First-principles data

compound, system, functional, remark, result
the 180° domain wall on (21-30) in wurtzite InN, "an IDB* with a kink every 2½ cells, whose step moves those kinks, at -2% biaxial strain across the polar axis", r2SCAN+rVV10, not checked against measurements; one structure has almost no gap; small changes of the gap are unreliable, "computed band gap (of a single domain, on the supercell's k-mesh) 0.02 eV; computed band gap (with the walls, on the supercell's k-mesh) 0.06 eV; ΔE_v (relative to single domain) 0.00 eV; CBO relative to a single domain 0.05 eV"
amorphous In-Ga-Zn-O (In:Ga:Zn = 2:1:2), "Ga atom (bonded to 4 O at 1.81 to 1.86 Å), melt-quench model no. 3, without defects", r2SCAN with semicore states, such values missed their lab check; a learned potential made the glass, ⁷¹Ga quadrupolar coupling constant C_Q -13.0 MHz
the aqueous cleavage of the Ga-O bond of [Ga(OH)3-OSi(OH)3]⁻ (a cluster model of a silicate of Ga) by HF, "3 further explicit waters, etchant at 1 mol/L, a path on which the metal first binds the new group", ωB97M-V/SMD//B3LYP-D4, "this method missed its lab check; the change with temperature is unreliable; the metal has fewer neighbors than in many solids, so may react far more easily than its film; the metal may hold too few waters; ωB97M-V's barriers on metals are below measured ones; forms with a further bridge, which can be much lower, were left out", Gibbs free energy barrier at 80 °C (largest rise from the reactants or any preceding minimum) 58.7 kJ/mol; log10 of the reaction rate per bond in 1/s from the Eyring equation at 80 °C with 1 M etchant 4.2
"the aqueous cleavage of the Zn-O bond of Zn(OH)(H2O)2-OZn(OH)(H2O)2 (a cluster model of an oxide of In, Ga, Zn or Sn, such as IGZO or ITO) by HF", "3 further explicit waters, etchant at 1 mol/L, a path on which the metal first binds the new group", ωB97M-V/SMD//B3LYP-D4, "this method missed its lab check; the change with temperature is unreliable; the metal has fewer neighbors than in many solids, so may react far more easily than its film; the metal may hold too few waters; ωB97M-V's barriers on metals are below measured ones; forms with a further bridge, which can be much lower, were left out", Gibbs free energy barrier at 80 °C (largest rise from the reactants or any preceding minimum) 31.0 kJ/mol; log10 of the reaction rate per bond in 1/s from the Eyring equation at 80 °C with 1 M etchant 8.3